First-principles data

Rb2NaScBr6 (Fm-3m) by r2SCAN+rVV10 => crystallographic density D_x 3.71 g/cm³, energy above the convex hull of competing phases 11 meV atom⁻¹, E_coh 3.56 eV per atom
Mg11Mn7Fe2GaRhTiGe7O40 (R3m) by r2SCAN+U => crystallographic density D_x 4.79 g/cm³
Sr3O2 (Pmmn) by r2SCAN meta-GGA => crystallographic density D_x 4.09 g/cm³, energy above the convex hull of competing phases 48 meV atom⁻¹, E_coh 4.55 eV per atom, density of states at the Fermi level 0.24 per eV per atom
Na2Mg3Pb2 (P-42c) by r2SCAN meta-GGA => crystallographic density D_x 4.92 g/cm³, energy above the convex hull of competing phases 23 meV atom⁻¹, E_coh 2.05 eV per atom, density of states at the Fermi level 0.06 per eV per atom
BeB2ON2 (P3m1) by r2SCAN meta-GGA => crystallographic density D_x 3.35 g/cm³, E_coh 6.56 eV per atom
B2 CsBr by r2SCAN meta-GGA => crystallographic density D_x 4.37 g/cm³, E_coh 3.03 eV per atom [lab value: density 4.43 g/cm³ (298 K), cohesive energy 139.7 kcal/mol (experimental atomization energy per formula unit)]
defect chalcopyrite HgGa2Se4 by r2SCAN+rVV10 => crystallographic density D_x 6.10 g/cm³, energy above the convex hull of competing phases -28 meV atom⁻¹, E_coh 3.11 eV per atom [lab value: density 6.1 g/cm³ (tetragonal)]
TaOs (Pm-3m) by r2SCAN meta-GGA => crystallographic density D_x 19.35 g/cm³, E_coh 8.29 eV per atom, density of states at the Fermi level 1.106 per eV per atom